First-principles data

Ge2SeTe in P21/m, #11, sheet, 1-layer slab | rev-vdW-DF2 | calculated band-gap energy: 0.60 eV
cubic Li2S, Cl-on-S substitution (Cl(S)), 12.5% Cl-doped | HSE (remark: doubtful) | net spin magnetization integrated over the cell: 0.000 μ_B | maximum site-projected spin moment: 0.000 μ_B